Computed values

When the band of the skeletal bend at CH bonded to two C and Hf (the lower in wavenumber of 2 such; 4 modes per cell) at the reacting site after the step O-H* + HfCp2Cl2 → O-Hf(C5H5)2Cl* + HCl on (-111) facet of monoclinic HfO2 hydroxylated to 2.3 terminal and 2.3 bridging OH sites per nm² (cell area 1.3 nm²) is calculated with r²SCAN+rVV10 (remark: such values missed their lab check in r2SCAN+rVV10; the product may have lower forms), the harmonic wavenumber of the band's lowest mode is 619 cm-1 and the harmonic wavenumber of the band's highest mode is 628 cm-1.